{"compound": "InGeS3", "space_group": "P-31m", "method": "BEEF-vdW", "calculated direct band gap [eV]": 1.662}
{"compound": "lanthanum sulfide (La2S3)", "space_group": "Fddd", "method": "hybrid DFT (HSE06)", "calculated electronic band gap [eV]": 3.1, "experiment": "La2S3 (phase not stated): band gap = 2.7 eV"}
{"compound": "ordered Mg0.5Cd0.25Zn0.25Te", "space_group": "Pmm2", "method": "WC", "directional harmonic mean hole mass ⟨1/m_h*⟩⁻¹ [m_0]": 0.290, "alloy formation enthalpy from the Pmm2 parent compounds Cd3ZnTe4 and Mg3ZnTe4 [meV atom⁻¹]": 0.669}
{"compound": "In4Pb3GeTe4", "space_group": "Cm", "method": "rVV10", "formation energy from the elements [eV atom⁻¹]": -0.1}
{"compound": "Al3B2As5", "space_group": "Imm2", "system": "+1.5% (100) biaxial strain", "method": "hybrid DFT (HSE06)", "lowest zone-center optical phonon frequency (negative if imaginary) [1/cm]": 83.00}
{"compound": "Y2PdSn", "space_group": "Amm2", "system": "at the lattice parameters of Y2PdGe", "method": "vdW-DF", "N(E) within ~0.2 eV of E_F [states/eV per atom]": 0.548, "average band velocity magnitude at E_F [10⁵ m/s]": 3.291}
{"compound": "ordered ZnSe0.5Te0.5", "space_group": "P3m1", "system": "under 1 GPa pressure", "method": "DFT (PBEsol)", "lowest zone-center optical phonon frequency (negative if imaginary) [1/cm]": 27.31}
{"compound": "ordered CdGeAs0.5PSb0.5", "space_group": "C2", "system": "at the lattice parameters of Cd2Sn2AsP2Sb", "method": "DFT (r2SCAN)", "average nearest-neighbor distance ⟨d_NN⟩ [Å]": 2.560, "mean bond length between the Ge site and its 4 nearest neighbours [Å]": 2.541}
{"compound": "SrCaNI", "space_group": "P63mc", "method": "DFT (LDA)", "remark": "doubtful: it includes the strain energy of another functional's geometry", "formation energy from the elements [eV atom⁻¹]": -1.5}
{"compound": "ordered In0.75Ga0.25Sb0.25As0.75", "space_group": "P3m1", "method": "DFT (r2SCAN)", "formation energy from the elements [eV atom⁻¹]": -0.3}
{"compound": "GeBiTe2Se", "space_group": "C2", "method": "MACE-MPA-0+D3(BJ) (machine-learned potential)", "Hill shear modulus [GPa]": 14.36, "E_VRH [GPa]": 36.92, "maximum phonon frequency at Γ (simulation cell) [1/cm]": 270.7, "alloy formation enthalpy from the P-31m parent compounds GeBiTe3 and GeBiSe3 [meV atom⁻¹]": 9.154, "ν_VRH": 0.285}
{"compound": "SrSnO3", "space_group": "Imma", "system": "+1.5% shear strain between [010] and [100]", "method": "DFT (PBEsol)", "lowest zone-center optical phonon frequency (negative if imaginary) [1/cm]": 77.33, "ε_∞ (isotropic average)": 4.471, "directionally averaged long-wavelength refractive index": 2.115}
{"compound": "GaAl4N2As3", "space_group": "R3m", "system": "+1.5% biaxial strain in the (0001) plane", "method": "PET-MAD-S 1.6 (machine-learned potential)", "lowest zone-center optical phonon frequency (negative if imaginary) [1/cm]": 55.14}
{"compound": "Rh3In4", "space_group": "R-3m", "method": "rev-vdW-DF2", "N(E) within ~0.2 eV of E_F [states/eV per atom]": 0.509}
{"compound": "dicobalt silicide (Co2Si)", "space_group": "Fm-3m", "method": "DFT (PBEsol)", "remark": "without LO-TO splitting", "ω_max(Γ) [1/cm]": 433}
{"compound": "CsInW2O8", "space_group": "P-3m1", "method": "hybrid DFT (HSE06)", "calculated direct band gap [eV]": 6.408}